Simulation summary

Q: What does DFT (LDA) give for Cu2LaBaGe2 (P4mm)?
A: The N(E) within ~0.2 eV of EF is 0.490 states/eV per atom.

Q: What does DFT-PBEsol give for AuPt2Mo (P4/mmm)?
A: The N(E) within ~0.2 eV of EF is 0.636 states/eV per atom, the average electron speed at the Fermi level is 4.879 10⁵ m/s, the GH is 86.50 GPa, the Young's modulus (Voigt–Reuss–Hill average) is 232.3 GPa, the elastic constant C11 is 411.9 GPa and the elastic constant C12 is 139.9 GPa.